Computed values

formula	system	theory	net Bader charge on the adsorbate [e]	work function change on adsorption (one adsorbate per 1.69 nm²) [eV]	highest harmonic wavenumber of the adsorbate [cm-1]
Ru(cyclo[C(CH(CH2)(CH3))CHCHC(CH3)CHCH])(chd) adsorbed on Ru(10-15)	chd: 1,3-cyclohexadiene	rev-vdW-DF2	-0.83	-0.95	3077